First-principles data

1. anti-bixbyite Mg3N2, substitutional O impurity at the N site (O_{N}), 24d (0.28, 0, 0.25), at the defect's most favourable chemical potentials: r²SCAN with HSE06 band edges (remark: further charges may be stable) E_f(q = +1, E_F = E_VBM) -1.57 eV, E_f(q = 0, E_F = E_VBM) 1.15 eV
2. AgHg2GaS4 [I-42m], substitutional Mn impurity at the Ga site (Mn_{Ga}), at the allowed chemical potentials that minimize its formation energy: r²SCAN with HSE06 band edges (remark: further charges may be stable) E_f(q = +2, E_F = E_VBM) -0.08 eV, E_f(q = +1, E_F = E_VBM) 0.06 eV, E_f(q = 0, E_F = E_VBM) 0.55 eV, E_f(q = -1, E_F = E_VBM) 1.27 eV